Task: estimate the r2SCAN meta-GGA result for YZrCu2Ga2 in P-6m2.
Answer: magnetisation 0.077 T and spin polarisation at Fermi level 5 %

Task: estimate the r²SCAN+rVV10 shifted to the HSE06 gap result for CuAlP2Se6 in R3.
Answer: refractive index at long wavelengths 2.79, electronic permittivity 7.78, refractive index at 589 nm 3.09, birefringence at long wavelengths 0.603, birefringence at 589 nm 0.845 and onset of direct absorption at 1 per μm 2.37 eV